{"formula": "ferroelectric LiTaO3", "case": "Mg on the Ta site", "xc": "hybrid DFT (HSE06)", "remark": "the carriers may be the host's own; a charge may not be stable; the host's gap is unsure", "ε(3+/+) − E_v [eV]": 0.93, "E_c − ε(3+/+) [eV]": 4.56}
{"formula": "Pca2_1 ZrO2:(Y,Ce) with 6.25% Y and 3.12% Ce on the cation sublattice and 1.56% charge-compensating V_O on the O sublattice", "case": "stress-free, one Zr29Y2CeO63 SQS, monodomain, 1 = long axis, 3 = polarization direction with fluorite as the nonpolar reference", "xc": "DFT-PBEsol", "remark": "not checked against measurements", "d33 [pm/V]": -2.3, "d31 [pm/V]": -0.7, "d32 [pm/V]": -3.4, "d15 [pm/V]": -1.7, "d24 [pm/V]": 10.7, "d33,f (clamped film, along c) [pm/V]": -3.77}
{"formula": "[NbO(C2H6O7P2)(OH)(H2O)2]⁰(aq)", "case": "distorted octahedral, singlet, ligand bound by 2 phosphoryl O, protonated at alcohol O and phosphoryl O ×2; ligand, in any protonation state: 1-hydroxyethane-1,1-diphosphonate", "xc": "B3LYP-D4/C-PCM with no outer waters", "bond distance d(O–H) for the H with the most positive atomic charge [angstrom]": 0.973, "vibrational ZPE [kJ mol⁻¹]": 458.0, "coordination number of the Nb center": 6}
{"formula": "Al DB with three N back bonds near the Si3N4/Al0.25Ga0.75N interfaces on the polar faces", "case": "0.7 Å into the Al0.25Ga0.75N from interface 1, the metal face, (0001), of Al0.25Ga0.75N against Si3N4, total charge 0, reaction: Al-H + H′2 → Al-H′ + HH′", "xc": "HISS + transition-state theory with a kT/h prefactor", "remark": "one path at one site in one model; more than one step, with one saddle converged; not checked against measurements", "log10 of the ZPE-corrected forward rate constant in s⁻¹ at 125 °C": 1.8, "log10 of the ZPE-corrected forward rate constant in s⁻¹ at 400 °C": 6.6, "log10 of the reverse-reaction rate per second with zero-point vibrational energy correction, 125 °C": 1.8, "log10 of the reverse-reaction rate per second with zero-point vibrational energy correction, 400 °C": 6.5}